Calculated properties

| Formula | System | Theory | Remark | Result |
|---|---|---|---|---|
| Si(100)-(2×1) with H-Si-Si-H surface dimers | reaction Si-H* + SiHCl3 → Si-SiHCl2* + HCl (ligand exchange on a hydrogen-ended surface), cell cross-section 1.18 nm² parallel to the surface | ωB97M-V//r²SCAN+rVV10 with a CCSD(T) cluster correction | not checked against measurements | adsorption energy before reaction (negative if bound) -0.35 eV; overall reaction energy, from separated reactants to separated products 0.50 eV; reaction energy ΔE, separated reactants → adsorbed products (before desorption) 0.34 eV; E_des of the gaseous product 0.16 eV |
| OH-terminated amorphous SiO2 (4.1 OH/nm²) | reaction O-H* + SiH3(NSi2H6) → O-SiH3* + disilazane (first ligand exchange), cell cross-section 1.45 nm² parallel to the surface | RPBE//r²SCAN+rVV10 | not checked against measurements; one patch of a glass that a learned potential made | adsorption energy before reaction (negative if bound) 0.34 eV; overall reaction energy, from separated reactants to separated products -0.43 eV; reaction energy from separated reactants to separated products, best site found -0.41 eV; reaction energy ΔE, separated reactants → adsorbed products (before desorption) -0.17 eV; E_des of the gaseous product -0.25 eV |